Calculated properties

At the transition-state theory on r2SCAN+rVV10 level, an isolated Si atom on suspended monolayer h-BN with one B monovacancy (remark: not checked against measurements; only between two bound sites, not for getting free; leaving the opening costs more; rough, by a factor of ten or more; no tunnelling) shows a log10 of the rate of crossing the barrier through the sheet in s⁻¹ (from where it lands, 25 °C) of -25.3, a log10 of the prefactor for crossing the barrier through the sheet in s⁻¹ (from where it lands, 25 °C) of 12.9, a log10 of the rate of crossing the barrier through the sheet in s⁻¹ (from where it lands, 400 °C) of -4.0 and a log10 of the prefactor for crossing the barrier through the sheet in s⁻¹ (from where it lands, 400 °C) of 12.9.
At the transition-state theory on HSE06-D3(BJ) on r2SCAN+rVV10 geometries level, one Se atom on free-standing single-layer 1H-MoS2 with an opposite-face S divacancy of minimal separation (remark: not checked against measurements; bonds of the sheet break open; only between two bound sites, not for getting free; assumes that the spin changes freely; rough, by a factor of ten or more; no tunnelling) shows a log10 of the rate of crossing the barrier through the sheet in s⁻¹ (from where it lands, 25 °C) of -42.9 and a log10 of the rate of crossing the barrier through the sheet in s⁻¹ (from where it lands, 400 °C) of -12.0.
At the transition-state theory on r2SCAN+rVV10 level, one Ar atom on free-standing single-layer 1H-WSe2 with an opposite-face Se divacancy of minimal separation (remark: not checked against measurements; bonds of the sheet break open; new bonds form within the sheet; rough, by a factor of ten or more; no tunnelling) shows a log10 of the rate of crossing the barrier through the sheet in s⁻¹ (per opening, from the gas at 1 bar, 25 °C) of -87.5, a log10 of the prefactor for crossing the barrier through the sheet in s⁻¹ (per opening, from the gas at 1 bar, 25 °C) of 5.8, a log10 of the rate of crossing the barrier through the sheet in s⁻¹ (per opening, from the gas at 1 bar, 400 °C) of -35.4 and a log10 of the prefactor for crossing the barrier through the sheet in s⁻¹ (per opening, from the gas at 1 bar, 400 °C) of 6.0.
According to transition-state theory on HSE06-D3(BJ) on r2SCAN+rVV10 geometries, one N atom on free-standing single-layer 1H-MoS2 with an opposite-face S divacancy of minimal separation (remark: not checked against measurements; bonds of the sheet break open; only between two bound sites, not for getting free; leaving the opening costs more; rough, by a factor of ten or more; no tunnelling) has a log10 of the rate of crossing the barrier through the sheet in s⁻¹ (from where it lands, 25 °C) of 8.1 and a log10 of the rate of crossing the barrier through the sheet in s⁻¹ (from where it lands, 400 °C) of 10.9.
At the transition-state theory on HSE06-D3(BJ) on r2SCAN+rVV10 geometries level, one Cl atom on free-standing single-layer 1H-WSe2 with an opposite-face Se divacancy of minimal separation (remark: not checked against measurements; bonds of the sheet break open; rough, by a factor of ten or more; no tunnelling) shows a log10 of the rate of crossing the barrier through the sheet in s⁻¹ (from where it lands, 25 °C) of -40.8 and a log10 of the rate of crossing the barrier through the sheet in s⁻¹ (from where it lands, 400 °C) of -11.1.